Compound  Space group  Case  Functional  Result  experiment
diindium trisulfide  R-3c, No. 167  -  HSE06 hybrid DFT  calculated bandgap 1.48 eV  In2S3 (I41/amd): band gap = 2.1 eV
TiWO5  Pmc21  +0.75% uniaxial strain along [100]  DFT (PBEsol)  unit-cell parameter a 3.406 angstrom; lattice constant b 11.63 angstrom; cell length c 5.632 angstrom; density 4.639 g/cm3; average nearest-neighbor distance 1.791 angstrom; shortest O–neighbor distance in the first coordination shell 1.722 angstrom  -
BeZn3Te4  P-4m2  -  SevenNet-0 (machine-learned potential)  V/N 27.8 Å³ per atom  -
ZnMg2Sb2  Ibam, No. 72  -  r2SCAN meta-GGA  density of states within about 0.2 eV of the Fermi energy 0.120 states/eV per atom  -
AlGaSe2  I4/mcm, No. 140  ε_biax = +1.5% in the (001) plane, all other strains zero  SCAN+rVV10  total energy per atom referenced to zero strain 1.870 meV/atom; mean in-plane stress σ∥ (positive = tensile) 1.014 GPa  -
GaCo4Y4  C2/m, No. 12  -  SevenNet-0 (machine-learned potential)  V/N 19.2 Å³ per atom  -
Ba2KO6Cl  R-3m, No. 166  -  MACE-MPA-0 (machine-learned potential)  wavenumber of the lowest-lying optical phonon at the Brillouin zone centre (negative if imaginary) -207.2 1/cm  -
Al2ZnTa  P4/mmm, No. 123  -  HSE06 hybrid DFT  density of states within about 0.2 eV of the Fermi energy 0.361 states/eV per atom; average Fermi velocity 7.103 10⁵ m/s; shear modulus (VRH average) 84.34 GPa; Hill-averaged Young's modulus 209.7 GPa; ΔE relative to I4/mmm 31.02 meV/atom; Hill-averaged Poisson ratio 0.243  -